{"formula": "BaCu", "sg": "R-3m, rhombohedral", "case": "neutral Ba vacancy, 28-atom cell, Ba-rich", "xc": "optPBE-vdW", "remark": "doubtful: it includes the strain energy of another functional's geometry", "formation energy [eV]": 1.84}
{"formula": "MgZn2O3", "sg": "P-3m1, trigonal", "case": "(11-20) facet, 9.0 Å film", "xc": "DFT (LDA)", "valence band maximum below the vacuum level [eV]": 5.36}
{"formula": "Sr3Pd2Al9", "sg": "Immm, orthorhombic", "case": "Sn incorporated on the Al sublattice (4-fold site), 5.56% Sn", "xc": "hybrid DFT (HSE06)", "near-Fermi-level density of states (DOS, window half-width ≈ 0.4 eV) [states/eV per atom]": 0.328}
{"formula": "Ca3InN3", "sg": "Cmcm, orthorhombic", "xc": "TM", "calculated minimum direct band gap [eV]": 0.163}
{"formula": "PtSn2V2Se10", "sg": "Cm", "case": "sheet, 1 layer", "xc": "r2SCAN+rVV10", "remark": "not the ground state", "calculated E_gap [eV]": 0.00}
{"formula": "Ru3CoNiAl5", "sg": "P4mm", "case": "(110) surface, 8.3 Å film", "xc": "hybrid DFT (HSE06)", "work function φ [eV]": 4.81}
{"formula": "Hf3W3C4Si2", "sg": "P3m1, trigonal", "case": "Nb incorporated on the Hf sublattice (site 2 of 3), 16.7% Nb", "xc": "DFT (r2SCAN)", "cell parameter a [Å]": 3.202, "cell parameter along the c axis [Å]": 17.53, "doped-site bond distance d_avg, averaged over the 3 nearest neighbours [Å]": 2.221, "ΔV_atom/V_atom [%]": -0.872}
{"formula": "La3ZrSb5", "sg": "P63/mcm", "case": "neutral La vacancy, 36-atom cell, from the pure elements", "xc": "DFT-PBEsol", "formation energy [eV]": 4.13}